Computed values

crystal & symmetry & case & method & remark & result \\
\hline
alpha-Al2O3 & R-3c & As on O's site, charge +5, As relaxed off the site, like an interstitial beside a vacancy, no free-carrier scattering, 1e20 defects/cm³, averaged over directions & PBEsol (partly with r2SCAN force constants) + T-matrix and Boltzmann transport & the same calculation in r2SCAN missed its lab check on dopants that give free carriers; the defect's scattering is probably a little low; rough, as an atom is too loosely held to be harmonic & lattice thermal conductivity at 300 K (free paths limited by boundaries to 20 nm) 8.61 W/(m K); lattice thermal conductivity at 300 K (free paths limited by boundaries to 100 nm) 12.2 W/(m K); lattice thermal conductivity at 300 K (free paths limited by boundaries to 1000 nm) 16.0 W/(m K) \\
4H-SiC & P6$_3$mc, hexagonal & H$_{\mathrm{i}}$ center, 4H, q = -1, without phonon-carrier scattering, isotropic average & HSE06 (partly with r2SCAN force constants) + T-matrix and Boltzmann transport & the same calculation in r2SCAN missed its lab check on dopants that give free carriers; the defect's scattering is probably a little low & lattice thermal conductivity at 300 K (1e17 defects/cm³) 471 W/(m K); lattice thermal conductivity at 300 K (1e18 defects/cm³) 466 W/(m K); lattice thermal conductivity at 300 K (1e19 defects/cm³) 425 W/(m K); lattice thermal conductivity at 300 K (1e20 defects/cm³) 290 W/(m K); lattice thermal conductivity at 300 K (1e21 defects/cm³) 140 W/(m K) \\